crystal & symmetry & case & theory & remark & result \\
\hline
surface dissociation step SiC(ad) → C(ad) + Si(ad) on CoAl(110), Al/Co termination & - & - & harmonic transition-state theory on r2SCAN+rVV10//rev-vdW-DF2 & the same calculation in rev-vdW-DF2 missed its lab check on barriers; the slab's lower magnetic state isn't used & log10 of the backward rate constant in s⁻¹ (300 °C, per site at unit coverages) 1.9 \\
gaseous GeMe3(NiPr2) & - & name: (diisopropylamino)trimethylgermane & binary-encounter-Bethe (BEB) theory on Hartree-Fock orbitals with an ωB97M-V threshold & not checked against measurements & electron energy at the peak of the ionization cross section 74 eV \\
amorphous In-Ga oxide (In:Ga = 3:1) & - & In atom (bonded to 5 O at 2.08 to 2.19 Å), defect-free, quenched sample 5 & r2SCAN & such values missed their lab check, which had only other elements; a learned potential made the glass & quadrupole coupling C_Q of ¹¹⁵In 214 MHz; field-gradient asymmetry η 0.60 \\
the reaction Al(CH3)ClF* → Al(CH3)Cl* + F* on Al-terminated D023-ZrAl3(110) & - & - & harmonic transition-state theory on r2SCAN+rVV10//rev-vdW-DF2 & the same calculation in rev-vdW-DF2 missed its lab check on barriers & log10 of the forward rate constant in s⁻¹ (200 °C) 7.0; log10 of the forward rate constant in s⁻¹ (300 °C) 8.1; log10 of the forward rate constant in s⁻¹ (400 °C) 8.8; log10 of the backward rate constant in s⁻¹ (300 °C, per site at unit coverages) 10.3; log10 of the reaction probability per collision from the gas (300 °C) 0.0 \\
an extra Mg atom in amorphous Ti47N33O20 & - & relaxed from the largest voids, mean over sites & RPBE on r2SCAN geometries & not checked against measurements; a learned potential made the glass; the glass settled further at some sites & solution energy (against bulk Mg) 0.25 eV \\
Ta2N & P-31m & S trapped at a vacancy of Ta, S next to 5 Ta and 1 N, host N displaced off the lattice sites, including the vacancy's formation, S taken from S2 gas, removed Ta referred to the pure element & r2SCAN+rVV10 on rescaled r2SCAN geometries & not checked against measurements & solution energy (without zero-point energy) 1.64 eV; solution energy (with zero-point energy from r2SCAN) 1.68 eV \\
wurtzite AlN & P63mc & H_{i}–Y_{Al} pair, charge -1, Cs symmetry, local vibrational mode: the 3rd highest of 3 & r2SCAN & - & isotope shift of the harmonic wavenumber (D in place of the defect's H) -336.1 cm-1; harmonic H/D wavenumber ratio (D in place of the defect's H) 1.352 \\
hydrogen loss from adsorbed SiHI3 (SiHI3* → SiI3* + H*) on the Mo/Si-terminated (110) slab of tetragonal MoSi2 & - & - & harmonic transition-state theory on optB88-vdW//rev-vdW-DF2 & the same calculation in rev-vdW-DF2 missed its lab check on barriers; it probably has a faster way to split & log10 of the forward rate constant in s⁻¹ (200 °C) 7.4; log10 of the forward rate constant in s⁻¹ (300 °C) 8.4; log10 of the forward rate constant in s⁻¹ (400 °C) 9.2; log10 of the backward rate constant in s⁻¹ (300 °C, per site at unit coverages) 6.8; log10 of the reaction probability per collision from the gas (300 °C) 0.0 \\